Simulation summary

compound, space group, case, functional, remark, result
Nb₂CrFe₂Ru, C2/m, -, RPA@PBEsol, doubtful: it includes the strain energy of another functional's geometry, formation energy -0.08 eV/atom
Li3TaO4, P2/c, "Pt substituting for Li (site 3 of 3), 1 in 12", HSE06 hybrid DFT, doubtful: it includes the strain energy of another functional's geometry, substitution energy 6.36 eV
Ag₄Cu₅, P1̄, -, DFT (PBEsol), -, bulk modulus 139 GPa
Pd₅S₂, P1̄, "neutral S-site vacancy, 28-atom cell, S-rich growth conditions", r2SCAN meta-GGA, -, formation energy 1.64 eV
TaPd3, Pmmn, "(100) surface, 4.5 Å film", DFT (PBEsol), -, density of states within about 0.2 eV of the Fermi level 0.758 states/eV per atom
CsNaTlBi, R3m, -, SCAN+rVV10, -, calculated widest gap near the Fermi level 0.571 eV; calculated gap between filled and empty levels 0.571 eV
ZrMoO₄, I4₁/amd, "(1 1 0) slab, t_film = 3.5 Å", HSE06 hybrid DFT, -, largest spin moment on one atom 1.252 μB
YCsSe₂, R3̄m, -, M08-SO, -, calculated band gap 4.41 eV
Zr₂NiGe₂, C2/m, "(0 1 0) slab, t_film = 7.9 Å", HSE06 hybrid DFT, -, density of states within about 0.2 eV of the Fermi level 0.530 states/eV per atom
ordered Mg₀.₄Cd₀.₂Zn₀.₄Se, I4̄m2, -, r2SCAN meta-GGA, -, formation energy -1.06 eV/atom
MoVTe₄, P3̄m1, -, r2SCAN meta-GGA, -, calculated gap between filled and empty levels 0.089 eV
Ca₃Ag₂F₈, P2/m, "(0 0 1) slab, t_film = 9.6 Å", DFT (PBEsol), -, ionization energy 6.18 eV
AlSiO₃, P3̄1m, -, SevenNet-l3i5 (machine-learned potential), -, lowest optical phonon at the zone centre (negative if imaginary) 231.6 cm⁻¹
BaGa2Ge2, Cmcm, -, DFT (PBEsol), -, density of states within about 0.4 eV of the Fermi level 0.193 states/eV per atom
YRhPdIn, F4̄3m, "Au substitutional on Rh, sublattice concentration 1/8", r2SCAN meta-GGA, -, lattice constant a 6.704 Å; mean distance from the doped site to its 8 nearest neighbours 2.946 Å; change in volume per atom 1.107 %
HfTa₂MoC₄, C2/m, "(0 1 0) slab, t_film = 7.9 Å", DFT (PBEsol), -, work function 3.97 eV
CsSnSb, C2/m, "(0 1 0) slab, t_film = 8.9 Å", HSE06 hybrid DFT, -, electron affinity 2.98 eV
ordered Mg₀.₂₅Cd₀.₅Zn₀.₂₅S, R3m, "neutral Cd-site vacancy (site 1 of 2), 32-atom cell, chemical potentials of the pure elements", DFT (PBEsol), -, formation energy 3.97 eV
Hf₃RuZn₂, P4/mmm, -, r2SCAN+SOC, doubtful: it includes the strain energy of another functional's geometry, formation energy -0.43 eV/atom
β1-Cu₃Al, Fm3̄m, "Ag substitutional on Cu (next to 8 Cu), sublattice concentration 1/24", r2SCAN meta-GGA, -, density of states within about 0.4 eV of the Fermi level 0.264 states/eV per atom
SrMgZnGa₂, I4̄m2, "(1 0 0) slab, t_film = 8.7 Å", DFT (PBEsol), -, work function 3.55 eV
WMo3P6As2, Cm, "Te substituting for P (site 2 of 6), 1 in 18", HSE06 hybrid DFT, -, density of states within about 0.4 eV of the Fermi level 0.095 states/eV per atom
InGa3AlP5, P1, "neutral In vacancy, 40-atom cell, from the pure elements", DFT-LDA, doubtful: it includes the strain energy of another functional's geometry, formation energy 4.16 eV
MgZrSb₂, P3̄m1, "Ag substitutional on Mg, sublattice concentration 1/9", HSE06 hybrid DFT, -, density of states within about 0.4 eV of the Fermi level 0.244 states/eV per atom